First-principles data

formula  space group  case  method  remark  result  experiment
potassium lanthanum tin telluride KLaSn2Te6  No. 123  -  PW91  doubtful  density of states within about 0.2 eV of the Fermi level 0.463 states/eV per atom  -
ordered Ge0.625Si0.375  No. 8  +3% (001) biaxial strain  LDA  -  volume 22.3 Å³/atom  -
inverse Heusler Mn2RuSi  -  -  r²SCAN  doubtful  volume 13.3 Å³/atom  -
rock salt INa  -  -1.5% uniaxial strain parallel to [111]  GW (G0W0 from LDA)  -  calculated band gap 5.58 eV  unstrained INa (rock salt, Fm-3m): band gap = 5.9 eV (mostly low-temperature values)
scandium yttrium nitride ScY2N3  No. 164  at the lattice parameters of GdY2N3  WC  -  calculated smallest direct gap 0.730 eV  -
intermetallic SrRuPt  No. 74  -  GGA-PBE  -  volume 19.9 Å³/atom  -
Al2Ga3P5  R3m  -  GGA-PBE  doubtful: it includes the strain energy of another functional's geometry  formation energy -0.55 eV/atom  -
titanium vanadium silicide TiV4Si3  No. 140  -  GGA-PBEsol  -  volume 13.1 Å³/atom  -
Hf4CrN5  I4/m  -  MACE-MPA-0 (machine-learned potential)  -  formation energy -1.53 eV/atom  -
lanthanum iridium gold silicide La2IrAuSi2  No. 44  +1.5% uniaxial strain parallel to [100]  PET-OMAD-S (machine-learned potential)  -  energy relative to the unstrained cell 0.995 meV/atom; uniaxial stress, positive in tension 1.022 GPa  -
strontium calcium vanadium oxide SrCaVO4  No. 107  -  GGA-PBE  -  lattice constant a 3.782 Å; lattice constant c 12.45 Å; density 4.526 g/cm³; mean distance to the nearest neighbour 2.065 Å  -
hafnium tungsten molybdenum carbide HfWMoC2  No. 160  -  PET-OMat-S (machine-learned potential)  -  bulk modulus 229 GPa  -
GeSnO4  P312  -  r²SCAN  -  hole mass (harmonic mean over directions) 3.245 m_e  -
Br3Cl3K2Te  No. 160  -  GGA-PBE  without LO-TO splitting  highest zone-center phonon frequency 258 cm-1  -
wurtzite AlAs  -  -  r²SCAN  -  hole mass (harmonic mean over directions) 0.337 m_e; shear modulus (Hill average) 43.92 GPa; Young's modulus (Hill average) 110.5 GPa; elastic constant C11 140.9 GPa; elastic constant C12 51.44 GPa  AlAs (F-43m): shear modulus = 44 GPa, Young's modulus = 116 GPa
sodium iridium platinum oxide Na8IrPtO8  No. 83  +1.2% uniaxial strain parallel to [110]  GGA-PBEsol  -  lattice constant c 4.668 Å; density 4.855 g/cm³; mean distance to the nearest neighbour 2.092 Å; shortest distance from Pt to its first shell of neighbours 1.963 Å; longest distance from Pt to its first shell of neighbours 1.965 Å; mean transverse strain -0.190 %  -